Simulation summary

| Compound | Symmetry | Case | Functional | Remark | Result |
|---|---|---|---|---|---|
| C₂WY | Pnma, No. 62 | r2SCAN structure, axes b < a < c | r2SCAN + Boltzmann transport with a constant relaxation time | this method missed its lab check on Hall coefficients for a constant mean free path; the mean Hall coefficient's sign depends on the scattering that is assumed; so anisotropic that a polycrystal's value can lie far from the mean | ordinary weak-field Hall coefficient at 295 K (negative if electron-like) (field along a) 2.38 ×10⁻¹⁰ m³/C; ordinary weak-field Hall coefficient at 295 K (negative if electron-like) (field along b) -8.60 ×10⁻¹⁰ m³/C; ordinary weak-field Hall coefficient at 295 K (negative if electron-like) (field along c) 7.10 ×10⁻¹⁰ m³/C; ordinary weak-field Hall coefficient at 295 K (negative if electron-like) (averaged over directions) 0.295 ×10⁻¹⁰ m³/C |
| zvyagintsevite (PbPd₃) | - | r2SCAN structure | HSE06 + Boltzmann transport with a constant relaxation time | the same calculation in r2SCAN missed its lab check on Hall coefficients for a constant mean free path | ordinary weak-field Hall coefficient at 295 K (negative if electron-like) 28.3 ×10⁻¹⁰ m³/C |
| Ni2Si | Pnma | r2SCAN structure, axes b < a < c | r2SCAN + Boltzmann transport with a constant relaxation time | this method missed its lab check on Hall coefficients for a constant mean free path; the mean Hall coefficient's sign depends on the scattering that is assumed | ordinary weak-field Hall coefficient at 295 K (negative if electron-like) (field along a) 0.603 ×10⁻¹⁰ m³/C; ordinary weak-field Hall coefficient at 295 K (negative if electron-like) (field along b) -2.32 ×10⁻¹⁰ m³/C; ordinary weak-field Hall coefficient at 295 K (negative if electron-like) (field along c) 2.90 ×10⁻¹⁰ m³/C; ordinary weak-field Hall coefficient at 295 K (negative if electron-like) (averaged over directions) 0.394 ×10⁻¹⁰ m³/C |
| CaZn₂ | Imma, No. 74 | r2SCAN structure, axes a < b < c | PBEsol + Boltzmann transport with a constant mean free path | the same calculation in r2SCAN missed its lab check; the mean Hall coefficient's sign depends on the scattering that is assumed | ordinary weak-field Hall coefficient at 295 K (negative if electron-like) (field along a) -1.93 ×10⁻¹⁰ m³/C; ordinary weak-field Hall coefficient at 295 K (negative if electron-like) (field along b) -0.559 ×10⁻¹⁰ m³/C; ordinary weak-field Hall coefficient at 295 K (negative if electron-like) (field along c) 1.52 ×10⁻¹⁰ m³/C; ordinary weak-field Hall coefficient at 295 K (negative if electron-like) (averaged over directions) -0.322 ×10⁻¹⁰ m³/C |
| hcp zinc | P6₃/mmc, No. 194 | r2SCAN structure | r2SCAN + Boltzmann transport with a constant mean free path | this method missed its lab check; a component's sign depends on the scattering that is assumed | ordinary weak-field Hall coefficient at 295 K (negative if electron-like) (field along a) 0.509 ×10⁻¹⁰ m³/C; ordinary weak-field Hall coefficient at 295 K (negative if electron-like) (field along c) 3.50 ×10⁻¹⁰ m³/C; ordinary weak-field Hall coefficient at 295 K (negative if electron-like) (averaged over directions) 1.50 ×10⁻¹⁰ m³/C |
| AlNbNi₂ | Fm-3m, No. 225 | r2SCAN structure | HSE06 + Boltzmann transport with a constant relaxation time | the same calculation in r2SCAN missed its lab check on Hall coefficients for a constant mean free path; the lattice has imaginary phonons at 295 K in one or more functionals | ordinary weak-field Hall coefficient at 295 K (negative if electron-like) 1.93 ×10⁻¹⁰ m³/C |
| B₆BaNi₁₂ | R-3m, No. 166 | r2SCAN structure | HSE06 + Boltzmann transport with a constant mean free path | the same calculation in r2SCAN missed its lab check; a component's sign depends on the scattering that is assumed | ordinary weak-field Hall coefficient at 295 K (negative if electron-like) (field along a) -1.63 ×10⁻¹⁰ m³/C; ordinary weak-field Hall coefficient at 295 K (negative if electron-like) (field along c) 0.712 ×10⁻¹⁰ m³/C; ordinary weak-field Hall coefficient at 295 K (negative if electron-like) (averaged over directions) -0.847 ×10⁻¹⁰ m³/C |
| Hg2AsF6 | C2/m | r2SCAN structure, axes a < c < b | r2SCAN + spin-orbit coupling + Boltzmann transport with a constant relaxation time | the same calculation in r2SCAN missed its lab check on Hall coefficients for a constant mean free path; without dispersion, so weakly bound layers or chains may lie too far apart; so anisotropic that a polycrystal's value can lie far from the mean; numerically unsure, as it hardly conducts in one direction | ordinary weak-field Hall coefficient at 295 K (negative if electron-like) (averaged over directions) 8.48 ×10⁻¹⁰ m³/C |
| Rh₃ScSi₇ | R-3c, No. 167 | r2SCAN structure | r2SCAN + Boltzmann transport with a constant relaxation time | this method missed its lab check on Hall coefficients for a constant mean free path; the mean Hall coefficient's sign depends on the scattering that is assumed; so anisotropic that a polycrystal's value can lie far from the mean | ordinary weak-field Hall coefficient at 295 K (negative if electron-like) (field along a) 14.1 ×10⁻¹⁰ m³/C; ordinary weak-field Hall coefficient at 295 K (negative if electron-like) (field along c) 1.92 ×10⁻¹⁰ m³/C; ordinary weak-field Hall coefficient at 295 K (negative if electron-like) (averaged over directions) 10.0 ×10⁻¹⁰ m³/C |
| 3R-CNb₂S₂ | - | r2SCAN structure | r2SCAN + spin-orbit coupling + Boltzmann transport with a constant relaxation time | the same calculation in r2SCAN missed its lab check on Hall coefficients for a constant mean free path; without dispersion, so weakly bound layers or chains may lie too far apart; the mean Hall coefficient's sign depends on the scattering that is assumed; so anisotropic that a polycrystal's value can lie far from the mean | ordinary weak-field Hall coefficient at 295 K (negative if electron-like) (field along a) 1.66 ×10⁻¹⁰ m³/C; ordinary weak-field Hall coefficient at 295 K (negative if electron-like) (field along c) -2.63 ×10⁻¹⁰ m³/C; ordinary weak-field Hall coefficient at 295 K (negative if electron-like) (averaged over directions) 0.231 ×10⁻¹⁰ m³/C |
| Hf₂Ni₂Sn | P4/mbm, No. 127 | r2SCAN structure | HSE06 + Boltzmann transport with a constant relaxation time | the same calculation in r2SCAN missed its lab check on Hall coefficients for a constant mean free path; so anisotropic that a polycrystal's value can lie far from the mean | ordinary weak-field Hall coefficient at 295 K (negative if electron-like) (field along a) 2.52 ×10⁻¹⁰ m³/C; ordinary weak-field Hall coefficient at 295 K (negative if electron-like) (field along c) 14.4 ×10⁻¹⁰ m³/C; ordinary weak-field Hall coefficient at 295 K (negative if electron-like) (averaged over directions) 6.47 ×10⁻¹⁰ m³/C |
| Ca₂GeIn₂Sr | Cmcm, No. 63 | r2SCAN structure, axes a < b < c | r2SCAN + Boltzmann transport with a constant relaxation time | this method missed its lab check on Hall coefficients for a constant mean free path; so anisotropic that a polycrystal's value can lie far from the mean | ordinary weak-field Hall coefficient at 295 K (negative if electron-like) (field along a) 18.1 ×10⁻¹⁰ m³/C; ordinary weak-field Hall coefficient at 295 K (negative if electron-like) (field along b) -4.32 ×10⁻¹⁰ m³/C; ordinary weak-field Hall coefficient at 295 K (negative if electron-like) (field along c) -11.6 ×10⁻¹⁰ m³/C; ordinary weak-field Hall coefficient at 295 K (negative if electron-like) (averaged over directions) 0.733 ×10⁻¹⁰ m³/C |
| CdZr₂ | I4/mmm, No. 139 | r2SCAN structure | HSE06 + Boltzmann transport with a constant relaxation time | the same calculation in r2SCAN missed its lab check on Hall coefficients for a constant mean free path; a component's sign depends on the scattering that is assumed | ordinary weak-field Hall coefficient at 295 K (negative if electron-like) (field along a) 8.62 ×10⁻¹⁰ m³/C; ordinary weak-field Hall coefficient at 295 K (negative if electron-like) (field along c) -1.34 ×10⁻¹⁰ m³/C; ordinary weak-field Hall coefficient at 295 K (negative if electron-like) (averaged over directions) 5.30 ×10⁻¹⁰ m³/C |
| RbTe₆ | C2/c, No. 15 | r2SCAN structure, axes b < a < c | HSE06 + Boltzmann transport with a constant relaxation time | the same calculation in r2SCAN missed its lab check on Hall coefficients for a constant mean free path; without dispersion, so weakly bound layers or chains may lie too far apart; so anisotropic that a polycrystal's value can lie far from the mean; numerically unsure, as it hardly conducts in one direction | ordinary weak-field Hall coefficient at 295 K (negative if electron-like) (averaged over directions) 50.1 ×10⁻¹⁰ m³/C |
| Ca₂Sn₆Zn₃ | Cmcm, No. 63 | r2SCAN structure, axes c < a < b | LAK + Boltzmann transport with a constant relaxation time | the same calculation in r2SCAN missed its lab check on Hall coefficients for a constant mean free path; the mean Hall coefficient's sign depends on the scattering that is assumed | ordinary weak-field Hall coefficient at 295 K (negative if electron-like) (field along a) 12.7 ×10⁻¹⁰ m³/C; ordinary weak-field Hall coefficient at 295 K (negative if electron-like) (field along b) -5.23 ×10⁻¹⁰ m³/C; ordinary weak-field Hall coefficient at 295 K (negative if electron-like) (field along c) 8.59 ×10⁻¹⁰ m³/C; ordinary weak-field Hall coefficient at 295 K (negative if electron-like) (averaged over directions) 5.36 ×10⁻¹⁰ m³/C |
| La₄Sb₃ | I-43d, No. 220 | r2SCAN structure | LAK + Boltzmann transport with a constant relaxation time | the same calculation in r2SCAN missed its lab check on Hall coefficients for a constant mean free path; without dispersion, so weakly bound layers or chains may lie too far apart; the mean Hall coefficient's sign depends on the scattering that is assumed | ordinary weak-field Hall coefficient at 295 K (negative if electron-like) 0.506 ×10⁻¹⁰ m³/C |